Computed values

* YAsO$_4$ (I4$_1$/a, no. 88), lattice parameters set to ScAsO$_4$ values: HSE06 minimum optical phonon frequency ω$_{min}$ at the Γ point (imaginary modes negative) 163.4 1/cm
* C54 TiGe$_2$ (Fddd, no. 70), +1% equibiaxial strain in (001): MS-PBEl density of states N(E) averaged over approximately E$_F$ ± 0.2 eV 0.350 states/eV per atom, E$_{strained}$ − E$_{unstrained}$ 2.346 meV per atom, avg. in-plane stress (+ = tension) 2.575 GPa
* Ba3ZnO (Pm-3m): SevenNet-0 (machine-learned potential) VRH shear modulus G 12.33 GPa, Hill-averaged Young's modulus 33.45 GPa, C11 56.52 GPa, C12 30.02 GPa, C44 11.75 GPa, Hill-averaged Poisson ratio 0.356
* LaLuNi6Cu4 (P6/mmm): MACE-MPA-0 (machine-learned potential) VRH shear modulus G 57.32 GPa, Hill-averaged Young's modulus 148.2 GPa, C11 188.4 GPa, C12 87.71 GPa, C13 70.68 GPa, C33 238.8 GPa